Calculated properties

When the dissociation of adsorbed NH3 into adsorbed NH2 and H on CH2CHCH2-precovered Mo(110) (2.7 CH2CHCH2 per nm²) (1.12 nm² cell) is calculated with harmonic transition-state theory on optB88-vdW//rev-vdW-DF2 (remark: the same calculation in rev-vdW-DF2 missed its lab check on clean surfaces' barriers; the barrier may be too high, as the path starts above the reactants' lowest state), the decadic logarithm of the forward rate coefficient in s⁻¹ at 200 °C is 4.9, the decadic logarithm of the forward rate coefficient in s⁻¹ at 300 °C is 6.2, the decadic logarithm of the forward rate coefficient in s⁻¹ at 400 °C is 7.1 and the log10 kb (s⁻¹ per site, unit coverages) at 300 °C is -2.5.
We ran HSE on O vacancy with added H near the amorphous SiO2/amorphous InGaZnO4 interface (model 2) (5.7 Å into the amorphous SiO2 from interface 2) (remark: one site in one model) and found that its spin-only total magnetic moment of the supercell, charge state -1 is 0.00 μ_B, its shortest bond length of the H atom, to Si, charge state -1 is 1.466 angstrom and its intrinsic atomic orbital (IAO) partial charge of H in charge state -1 is -0.16 e.
We ran rev-vdW-DF2 on W2N (R-3m) and found that its cell volume per atom is 12 Å³ per atom.
When adsorbed N2 on Ru(0001) with preadsorbed F at 11.8 atoms/nm² (1.02 nm² cell) is calculated with rev-vdW-DF2 (remark: this method missed its lab check on clean surfaces), the adsorbate binding energy (negative = attractive) is -0.40 eV and the ΔΔE_ads vs. clean surface (positive = weaker binding) is 0.34 eV.
When SiHI3* on Si-terminated Mo5Si3(110) is calculated with rev-vdW-DF2 (remark: this method missed its lab check), the adsorbate binding energy (negative = attractive) is -0.88 eV and the formation energy referenced to gas-phase HI, SiH4 and H2 is -2.90 eV.
We ran transition-state theory on r2SCAN+rVV10 on the etch step (*CH2)(*O)2SiF + CH3F(g) → (*O)2SiF2 + *CH2(CH3) (CH3F breaking the Si-C back bond; CH2 in place of one of the site's O neighbours) on α-cristobalite SiO2(101) with a single-silanol density of 4.9 × 10^14 cm⁻² (1.63 nm² cell) (remark: this method missed its lab check on barriers) and found that its common logarithm of the reaction frequency per free site in s⁻¹ at 25 °C, gas supplied at 1 Torr is -45.1, its common logarithm of the reaction frequency per free site in s⁻¹ at 250 °C, gas supplied at 1 Torr is -24.8, its common logarithm of the reaction frequency per free site in s⁻¹ at 600 °C, gas supplied at 1 Torr is -13.8, its log10 k_ads→TS (s⁻¹) at 25 °C, adsorbed state as reactant is -40.6, its log10 k_ads→TS (s⁻¹) at 250 °C, adsorbed state as reactant is -18.2 and its log10 k_ads→TS (s⁻¹) at 600 °C, adsorbed state as reactant is -6.2.
We ran RPBE on r2SCAN+rVV10 geometries on one Ru atom on a defect-free, freestanding hexagonal SiO2 bilayer (remark: the same calculation in r2SCAN+rVV10 missed its lab check) and found that its binding strength at the deepest site, measured from the isolated atom (positive if bound) is -0.24 eV and its saddle-point energy for passing through, measured from the free-atom limit is 0.65 eV.
We ran r2SCAN+rVV10 on the reaction Al(CH3)3(g) → Al(CH3)2* + CH3* (dissociative adsorption; Al(CH3)2 goes to the As atom and CH3 to the Ga atom) at two bonded surface atoms (bare Ga and bare As) on clean (110) surface of GaAs (1.35 nm² cell) (remark: not checked against measurements) and found that its reactant adsorption energy (negative if bound) is -1.23 eV and its reaction energy from separated reactants to product is -1.31 eV.
We ran PBEsol (partly with r2SCAN force constants) + T-matrix on substitutional I in silicon (Si) (charge +1) (remark: not checked against measurements; rough, as its electronic state depends on the k-points) and found that its phonon-scattering resonance frequency f_res is 1.9 THz.
When a Ga atom (with a share of the trapped electrons; neighbours O at 1.86, 1.89 and 1.90 Å; nearest metal Ga at 2.51 Å; 1.6 Å from the defect) at an O vacancy (charge 0; the missing O was bonded to 1 In and 2 Ga; nearest metals Ga at 1.5 Å, Ga at 1.6 Å, In at 2.7 Å, Zn at 3.3 Å and In at 3.5 Å) in non-crystalline In–Ga–Zn oxide with [In]:[Ga]:[Zn] = 1:3:2 is calculated with r²SCAN (remark: such values missed their lab check; a learned potential made the glass), the quadrupole interaction constant C_Q of the ⁷¹Ga nucleus is -15.5 MHz and the electric field gradient asymmetry parameter is 0.44.
When a recoiling N atom in Si3N4 (β-Si3N4 structure, off the threefold axes, bonded to 3 Si, 182-atom cell at 0 K, kicked about 3° off [10-10], 74° from pointing at a bonded neighbour, on a line that passes 0.2 Å from the N atom 4.2 Å ahead, one trajectory after a recoil of 20.6 eV) is calculated with PBEsol on r2SCAN geometries (remark: not checked against measurements), the E_stored (relaxed defect configuration) is 9.47 eV.
When H2O2 adsorbed on the clean p(2×2) Si0.5Ge0.5(100) surface with buckled dimers (coverage 0.82 per nm², reacted: split into OH (on Ge and Si) and OH (on Si), 1 O-O bond opened) is calculated with rev-vdW-DF2//r2SCAN+rVV10 (remark: the same calculation in r2SCAN+rVV10 missed its lab check; one random arrangement of the alloy; other products may be lower), the reactive adsorption energy relative to the gas-phase molecule (negative = exothermic) is -5.75 eV.